Simulation summary

According to PBEsol, W substituting for Al at the Σ5 (310)[001] symmetric tilt grain boundary in NiAl with the CsCl structure (area per solute atom of 0.78 nm²) (remark: not checked against measurements) has an E_seg at the most stable segregation site, relative to a substitutional site in bulk NiAl (negative if bound) of -0.36 eV.